First-principles data

According to vdW-DF2, the hexagonal Y₆FeSn₂(101̄0) surface in P6̄2m, No. 189 (7.0 Å film) has a magnetic moment of 0.02 μB per atom.
At the PBEsol+U level, cubic Cs₂InCrI₆ in Fm3̄m, No. 225 (remark: not the ground state) shows a magnetic moment of 0.30 μB per atom.
At the DFT-PBEsol level, the quaternary Heusler CrFeCoGe(110) surface in F4̄3m, No. 216 (8.0 Å film) (remark: doubtful) shows a magnetic moment of 0.42 μB per atom.
At the optB88-vdW level, the cubic LiBa₂RuO₆(110) surface in Fm3̄m, No. 225 (5.6 Å film) shows a magnetic moment of 0.10 μB per atom.